{"compound": "dimerized (100) surface of Si0.5Ge0.5 with (2×1) periodicity and one chlorine atom adsorbed on each dimer atom", "system": "I atom (bonded to Ge of the surface) of reacted SiH2I2 (split into ClH2ISi (with Cl from the slab, with no bond to the surface) and I (on Ge)), coverage 0.82 per nm²", "method": "r²SCAN ΔSCF on r²SCAN+rVV10 geometries", "remark": "not checked against measurements; one random arrangement of the alloy; other products may be lower", "I 3d5/2 binding energy shift relative to I bonded to Si in gas-phase SiH2I2 [eV]": -1.68, "I 3d5/2 CLS in the initial-state approximation, relative to I bonded to Si in isolated SiH2I2 molecules [eV]": 0.41, "screening contribution to the I 3d5/2 binding energy shift with respect to I bound to Si in gaseous SiH2I2 [eV]": -2.09}
{"compound": "adsorbate-free Rh (111) facet", "system": "I atom (in I3Ti; bonded to Ti, and to Rh of the surface) of reacted TiI4 (split into I3Ti (on Rh) and I (on Rh)), coverage 1.01 per nm²", "method": "RPBE ΔSCF on r²SCAN+rVV10 geometries", "remark": "not checked against measurements; other products may be lower", "core-level I 3d5/2 binding-energy shift (relative to I bonded to Ti in gaseous titanium tetraiodide, after adding the adsorbate-free surface's work function) [eV]": -1.57}
{"compound": "(-111)-oriented monoclinic HfO2 after surface hydroxylation (2.3 × 10¹⁴ terminal and 2.3 × 10¹⁴ bridging OH groups/cm²)", "system": "I atom (bonded to Hf of the surface) of intact adsorbed SiI4, coverage 0.76 per nm²", "method": "r²SCAN ΔSCF on r²SCAN+rVV10 geometries", "remark": "not checked against measurements; partly dissociated, with a bond stretched by over 18%; at best metastable, as a reacted form is lower", "I 3d5/2 binding energy shift relative to I bonded to Si in gas-phase SiI4 [eV]": -2.50, "I 3d5/2 CLS in the initial-state approximation, relative to I bonded to Si in isolated SiI4 molecules [eV]": -1.30, "screening contribution to the I 3d5/2 binding energy shift with respect to I bound to Si in gaseous SiI4 [eV]": -1.20}
{"compound": "(0001)-oriented α-Al2O3 with its surface hydroxylated to 15.3 bridging OH per nm²", "system": "I atom (bonded to In; accepting 2 H bonds from O; one of 3 alike) of intact adsorbed InI3, coverage 0.73 per nm²", "method": "PBEsol ΔSCF on r²SCAN+rVV10 geometries", "remark": "not checked against measurements", "I 3d5/2 binding energy shift relative to I bonded to In in gas-phase InI3 [eV]": -3.02}
{"compound": "pristine NiSi(010) in the Pnma setting with b as the smallest lattice parameter", "system": "I atom (bonded to 2 Ni of the surface) of reacted TiI4 (split into I2Ti (on Ni and Si), I (on Si) and I (on Ni)), coverage 0.89 per nm²", "method": "RPBE ΔSCF on r²SCAN+rVV10 geometries", "remark": "not checked against measurements; the thin slab distorts; the surface is metastable, as it has a lower form; other products may be lower", "core-level I 3d5/2 binding-energy shift (relative to I bonded to Ti in gaseous titanium tetraiodide, after adding the adsorbate-free surface's work function) [eV]": -2.53}